When K at an W site in a-WN (average over sites) is calculated with r²SCAN (remark: not checked against measurements; a learned potential made the glass; only 1 site gave a value; sites were chosen for an easy hop of the host's atom), the binding energy to a neighbouring W vacancy (positive if they attract) is 0.23 eV.